Task: estimate the r2SCAN meta-GGA result for Zr substituting for Sc in ScRh2Pt (P4/mmm) (1 in 8).
Answer: substitutional energy -0.28 eV

Task: estimate the r2SCAN+rVV10 result for Mo(W) in Cr₂Hf₂WC₅ (R-3m, no. 166) (1 in 4) (remark: doubtful: it includes the strain energy of another functional's geometry).
Answer: substitutional energy -0.10 eV

Q: What does r2SCAN meta-GGA give for Ta(V) in NbVO₅ (Pnma, no. 62) (1 in 4)?
A: The substitutional energy is -1.18 eV.

Task: estimate the PET-MAD-S 1.6 (machine-learned potential) result for Pb(Sn) in La₅Ir₂Sn (Fmmm, no. 69) (1 in 4).
Answer: substitutional energy 0.18 eV

Q: What does MACE-MPA-0 (machine-learned potential) give for I(Te) (5-fold site) in Sc₄Te₄Se (C2/m, no. 12) (1 in 12)?
A: The substitutional energy is 0.61 eV.

Task: estimate the HSE06 hybrid DFT result for Bi(Ti) in Ti₃InN (R-3m, no. 166) (1 in 21) (remark: doubtful: it includes the strain energy of another functional's geometry).
Answer: substitutional energy 3.82 eV

Q: What does r2SCAN meta-GGA give for Cr(Fe) (next to 4 Co, 4 Fe, 2 Ni and 2 Pt) in Fe₄CoPtNi₂ (Pmm2, no. 25) (1 in 16) (remark: doubtful: the cells may differ in a second way, such as a distortion that only some of them made, so their differences needn't come from the stated change)?
A: The substitutional energy is 0.33 eV.

Task: estimate the r2SCAN+SOC result for Ba(La) in LaYO₃ (P-6m2, no. 187) (1 in 6).
Answer: substitutional energy 4.40 eV

Task: estimate the r2SCAN meta-GGA result for In substituting for Sn (site 1 of 2) in Ni8AgCu4Sn3 (Pmmm) (1 in 6).
Answer: substitutional energy 0.17 eV

Task: estimate the r2SCAN+D3(BJ) result for In(Ga) in Sc₂GaAl₂N₅ (R-3m, no. 166) (1 in 4).
Answer: substitutional energy 1.38 eV

Q: What does HSE06 hybrid DFT give for Pd(Co) in Ru₆CoAg (P4/mmm, no. 123) (1 in 4)?
A: The substitutional energy is -0.34 eV.

Q: What does HSE06 hybrid DFT give for Ta substituting for Ti in TiRhPdCu (Pmmm) (1 in 8)?
A: The substitutional energy is 1.07 eV.

Task: estimate the HSE06 hybrid DFT result for Sn(W) in hP12-WB₂ (1 in 16).
Answer: substitutional energy 5.68 eV

Q: What does PET-OMat-S (machine-learned potential) give for Cr(Fe) (next to 8 Fe) in D03 Fe₃Ga (1 in 24)?
A: The substitutional energy is 0.53 eV.

Q: What does r2SCAN meta-GGA give for P(Te) in InTeS (Cmcm, no. 63) (1 in 12)?
A: The substitutional energy is 0.31 eV.

Task: estimate the r2SCAN+rVV10 result for Pd(Zn) in ZnGeO₃ ilmenite (1 in 8).
Answer: substitutional energy 3.50 eV

Task: estimate the HSE06 hybrid DFT result for Mn(Co) in La₅Co₂Sn (Fmmm, no. 69) (1 in 8) (remark: doubtful: it includes the strain energy of another functional's geometry).
Answer: substitutional energy -1.95 eV

Q: What does r2SCAN meta-GGA give for Sn substituting for As (next to 3 Ga and 1 In) in InGa3N2As2 (Pm) (1 in 8)?
A: The substitutional energy is 2.13 eV.

Q: What does GGA-PBEsol give for O substituting for N (site 2 of 6) in Hf6ZrCN6 (Cm) (1 in 18)?
A: The substitutional energy is -1.02 eV.

Task: estimate the DFT-LDA result for Cl(Se) (site 1 of 3) in La₆BiSe₅ (C2/m, no. 12) (1 in 15) (remark: doubtful: it includes the strain energy of another functional's geometry).
Answer: substitutional energy 0.42 eV

Q: What does MS-PBEl give for Bi(S) (site 3 of 6) in Sb₃AsS₆ (P2₁/m, no. 11) (1 in 24) (remark: doubtful: it includes the strain energy of another functional's geometry)?
A: The substitutional energy is 0.87 eV.

Q: What does r2SCAN+D3(BJ)-ATM give for S(Se) (next to 3 Cd and 1 Zn) in Cd₂ZnSe₃ (P31m, no. 157) (1 in 18)?
A: The substitutional energy is -0.30 eV.

Q: What does DFT-LDA give for P(As) in Sr₂CaNAs (Imma, no. 74) (1 in 8)?
A: The substitutional energy is 0.28 eV.

Q: What does rVV10 give for Pb(Ga) (next to 1 In and 3 Se) in InGaSe₂ (P-6m2, no. 187) (1 in 12)?
A: The substitutional energy is 1.04 eV.